DFT results

| compound | system | method | remark | result |
|---|---|---|---|---|
| hydroxyl-terminated wurtzite ZnO(0001) with bridging OH at a surface density of 5.6 nm⁻² | surface O atom (bonded to 4 Zn; 2.1 Å below the surface's top heavy atom; one of 6 alike) | PBEsol ΔSCF on r²SCAN+rVV10 geometries | the slab has an unscreened polarization field | core-level O 1s binding energy (from the vacuum level, calibrated to one measured line) 533.30 eV |
| hydroxylated m-HfO₂(1̄11) with terminal and bridging OH coverages of 2.3 and 2.3 nm⁻² | surface O atom (bonded to 3 Hf, and to Hf of the adsorbate; 1.4 Å below the adsorbate-free surface's top heavy atom) beside the adsorbed product of the step O-H* + O-Hf(NMe2)3* → (O)2Hf(NMe2)2* + HNMe2 (earlier: Hf(NMe2)4 binds at O-H and loses NMe2 as HNMe2), coverage 0.76 × 10¹⁴ cm⁻² | r²SCAN ΔSCF on r²SCAN+rVV10 geometries | its lab check passed, but had no case like this; the product may have lower forms | core-level O 1s binding energy (from the vacuum level of the adsorbate-free surface, calibrated to one measured line) 534.79 eV; core-level O 1s binding-energy shift (relative to the substrate's own line) -0.41 eV; initial-state part of the O 1s shift (relative to the substrate's own line) -0.35 eV; final-state (screening) part of the O 1s shift (relative to the substrate's own line) -0.06 eV |
| surface of dried amorphous SiO₂, with exposed Si atoms under strain and 1.4 free OH per square nanometre | surface O atom (bonded to H and Si, and to Hf of the adsorbate; 0.2 Å below the adsorbate-free surface's top heavy atom) beside intact adsorbed HfI4, coverage 0.69 × 10¹⁴ cm⁻² | HSE06 ΔSCF on r²SCAN+rVV10 geometries | its lab check passed, but had no case like this; one small patch, and a learned potential made the glass; the surface is metastable, as it has a lower form; at best metastable, as a reacted form is lower | core-level O 1s binding energy (from the vacuum level of the adsorbate-free surface, calibrated to one measured line) 539.36 eV; core-level O 1s binding-energy shift (relative to the substrate's own line) 1.20 eV |
| amorphous Si3N4 with 4.3 NH2 and 4.3 NH per nm² | O atom (in a molecule with no bond to the surface; bonded to H and C; donating an H bond to N) of intact adsorbed HCOOH, coverage 0.86 per nm² | r²SCAN ΔSCF on r²SCAN+rVV10 geometries | its lab check passed, but had no case like this; one small patch, and a learned potential made the glass; the surface is metastable, as it has a lower form | core-level O 1s binding energy (from the vacuum level of the adsorbate-free surface, calibrated to one measured line) 537.07 eV |
| clean (010) face of orthorhombic NiSi (Pnma, shortest axis b) | O atom (bonded to C, and to Si of the surface; O-C 1.36 Å, O-surface Si 1.71 Å) of intact adsorbed Mo(CO)6, coverage 0.89 × 10¹⁴ cm⁻² | RPBE ΔSCF on r²SCAN+rVV10 geometries | its lab check passed, but had no case like this; the thin slab distorts; the surface is metastable, as it has a lower form; at best metastable, as a reacted form is lower; a bond of the surface opens | core-level O 1s binding energy (from the Fermi level, calibrated to one measured line) 531.40 eV |
| Si(100)-(2×1):H,OH with one of each on every dimer and all OH along the same edge of the row | O atom (in C2H4O2; bonded to C, and to Si of the surface) of reacted acetic acid (inserted into a surface Si-Si bond), coverage 0.85 × 10¹⁴ cm⁻² | HSE06 ΔSCF on r²SCAN+rVV10 geometries | other products may be lower | core-level O 1s binding energy (from the vacuum level of the adsorbate-free surface, calibrated to one measured line) 536.16 eV |
| Ir(111)-(2×2) with 0.25 ML of O in fcc sites | O atom (bonded to S, and to Ir of the surface; one of 2 alike) of intact adsorbed SO2, coverage 0.98 × 10¹⁴ cm⁻² | r²SCAN ΔSCF on r²SCAN+rVV10 geometries | a bond of the surface opens | core-level O 1s binding energy (from the Fermi level, calibrated to one measured line) 530.42 eV |
| (0001)-oriented α-Al₂O₃ with its surface hydroxylated to 15.3 bridging OH per nm² | surface O atom (bonded to H and 2 Al, and to Ta of the adsorbate; donating 2 H bonds to O; level with the adsorbate-free surface's top heavy atom; O-Al 1.92 to 2.00 Å, O-adsorbate Ta 2.21 Å) beside the adsorbed product of the step O-H* + TaCl5 → O-TaCl4* + HCl, coverage 0.73 × 10¹⁴ cm⁻² | HSE06 ΔSCF on r²SCAN+rVV10 geometries | its lab check passed, but had no case like this; the product may have lower forms | core-level O 1s binding energy (from the vacuum level of the adsorbate-free surface, calibrated to one measured line) 536.28 eV; core-level O 1s binding-energy shift (relative to the substrate's own line) 2.13 eV |
| gaseous dimethyl ether (Me2O) | O atom (bonded to 2 C), single molecule in vacuum | r²SCAN ΔSCF on r²SCAN+rVV10 geometries | - | core-level O 1s binding energy (from the vacuum level, calibrated to one measured line) 538.63 eV; core-level O 1s binding-energy shift (relative to O bonded to 2 H in gaseous H2O) -1.27 eV; initial-state part of the O 1s shift (relative to O bonded to 2 H in gaseous H2O) 0.01 eV; final-state (screening) part of the O 1s shift (relative to O bonded to 2 H in gaseous H2O) -1.28 eV |
| bare Al(111) | O atom (bonded to H and C, and to Al of the surface; donating an H bond to O) of intact adsorbed acetylacetone (enol), coverage 0.91 per nm² | RPBE ΔSCF on r²SCAN+rVV10 geometries | its lab check passed, but had no case like this | core-level O 1s binding energy (from the Fermi level, calibrated to one measured line) 532.94 eV |
| clean Co(0001) surface | O atom (bonded to C, and to 2 Co of the surface) of intact adsorbed acetic acid, coverage 1.19 × 10¹⁴ cm⁻² | r²SCAN ΔSCF on r²SCAN+rVV10 geometries | - | core-level O 1s binding energy (from the Fermi level, calibrated to one measured line) 532.66 eV |
| 4H-SiC(0001), with one H on each top Si atom | O atom (in OH; bonded to H, and to Si of the surface; donating an H bond to O) of reacted H2O2 (split into OH (with H from the slab, on Si) and H2O (with no bond to the surface)), coverage 1.02 per nm² | HSE06 ΔSCF on r²SCAN+rVV10 geometries | other products may be lower | core-level O 1s binding energy (from the vacuum level of the adsorbate-free surface, calibrated to one measured line) 536.51 eV |